DFT results

Within DFT (PBEsol), Al₈Cu₄Zr (Immm) is found to have an electronic density of states near the Fermi level (within about 0.4 eV) of 0.342 states/eV per atom.
Within HSEsol, Cd₂MgSe₃(10-10) (P-3m1) (10.3 Å film) is found to have an electron affinity of 4.33 eV.
Within DFT (PBEsol), a neutral vacant Ga site (site 1 of 2) in AlGa₂N₃ (C222₁) (48-atom cell) is found to have a total magnetization of the cell of 3 Bohr magnetons and a largest atomic spin magnetic moment of 0.481 Bohr magnetons.
Within HISS, the (100) surface of Zr2AuC (Cmcm) (8.1 Å film) (remark: doubtful: it includes the strain energy of another functional's geometry) is found to have a γ_surf of 2.39 J m-2.
Within r2SCAN meta-GGA, BaSiSr(110) (F-43m) (13.6 Å film) is found to have a calculated E_gap of 0.17 eV.
Within DFT (PBEsol), the (11-20) surface of NbPtGe (P-6m2) (10.8 Å film) is found to have an electronic density of states near the Fermi level (within about 0.2 eV) of 0.670 states/eV per atom.
A two-dimensional crystal of SeSnTeZn (P6₃mc) (2 layers) was studied in r2SCAN meta-GGA, where its calculated E_gap equals 0.59 eV.
Within r2SCAN meta-GGA, the (001) surface of Mg5ZnGa6 (Immm) (12.7 Å film) is found to have a nearest-neighbor distance averaged over all atoms of 2.863 Å, a film thickness (nucleus to nucleus) of 10.90 Å and a shortest interatomic distance of 2.778 Å.
Within WC, a neutral vacant Ti site (6-fold site) in Nb₃Si₄Ti₃ (Amm2) (30-atom cell) is found to have an electronic density of states near the Fermi level (within about 0.4 eV) of 0.564 states/eV per atom.
CoNi₂Pt(100) (I-4m2) (3.6 Å film) was studied in DFT (PBEsol), where its γ_surf equals 2.55 J m-2.
F replacing O in Al₃La₉O₂ (P-3m1) (1 in 4) was studied in HSE06 hybrid DFT, where its electronic density of states near the Fermi level (within about 0.4 eV) equals 0.693 states/eV per atom.
Within PET-MAD-S 1.6 (machine-learned potential), AlGe₂Pd₇ (I4/mmm) is found to have a Hill-averaged shear modulus G_H of 59.35 GPa, a Hill-averaged Young's modulus of 157.6 GPa, an elastic constant C11 of 221.6 GPa, an elastic constant C12 of 115.2 GPa, an elastic constant C13 of 122.7 GPa and an elastic constant C33 of 204.1 GPa.
P substituting for S (site 1 of 5) in Pb4Sn2S5Se (Pm) (1 in 20) was studied in HSE06 hybrid DFT (remark: doubtful: it includes the strain energy of another functional's geometry), where its energy of substitution equals 1.71 eV.
Within DFT (PBEsol), Ga replacing Ge in CaCu₂Ge₂Sc (P-3m1) (25% Ga) is found to have an electronic density of states near the Fermi level (within about 0.4 eV) of 0.377 states/eV per atom.
Within DFT-LDA, MgSe₂SiTe₂Tl₂ (C2) is found to have an enthalpy of mixing ΔH_mix from the I-42m end members MgTl₂SiTe₄ and MgTl₂SiSe₄ of 6.560 meV per atom.
FeTi₂(110) (I4/mmm) (8.3 Å film) was studied in HSE12, where its calculated E_gap equals 0.00 eV.
A film with its surfaces parallel to the (101) planes of AlCu₄Sc₅ (about 13 Å thick ({510} on the underlying cubic axes), with Ag for the outermost Cu) was studied in GAM (remark: doubtful), where its work function φ equals 3.57 eV.
Within DSH, yttrium scandate (Pmn2₁) is found to have a calculated E_gap of 4.86 eV. In the lab, YScO3 (phase not stated) shows a band gap of 5.8 eV (film, co-sputtered on Ge).
The (001) surface of HfNbAg (P4/nmm) (9.6 Å film) was studied in GAM, where its work function φ equals 3.81 eV.
Pt replacing Co in CoGe₂RuSr (I-4m2) (1 in 5) was studied in DFT (PBEsol), where its energy of substitution equals -1.20 eV.
Within vdW-DF, a neutral vacant Ga site (site 2 of 3) in AlGa₅N₆ (C222) (24-atom cell, from the pure elements) (remark: doubtful: it includes the strain energy of another functional's geometry) is found to have a defect formation energy of 6.52 eV.
PtRh(110) (I4₁/amd) (5.4 Å film) was studied in HSE12s, where its electronic density of states near the Fermi level (within about 0.2 eV) equals 1.077 states/eV per atom.
Within PET-OMat-S (machine-learned potential), Pb replacing In (next to 1 As and 3 Sb) in AlAsInSb (P3m1) (1 in 8) is found to have an energy of substitution of 0.77 eV.
Within r2SCAN-L, a neutral Te antisite on the S site (site 1 of 5) in Hf₃S₅Te₃Zr (P3m1) (48-atom cell) is found to have an electronic density of states near the Fermi level (within about 0.4 eV) of 0.207 states/eV per atom.